With r²SCAN, we obtain for an O atom (of a hydroxyl; neighbours Ga at 1.86 Å (which has 4 O), Zn at 1.92 Å (4 O); H at 0.982 Å; 0.98 Å from the defect) at interstitial H (charge +1; as a hydroxyl; nearest metals Ga at 2.4 Å, Zn at 2.4 Å, In at 3.1 Å, Ga at 3.3 Å and Ga at 3.3 Å) in reduced-density amorphous InGaZnO$_{4}$ (ρ = 5.24 g cm⁻³) (remark: such values missed their lab check; a learned potential made the glass) a quadrupole coupling C_Q of ¹⁷O of 6.72 MHz and a field-gradient asymmetry η of 0.77.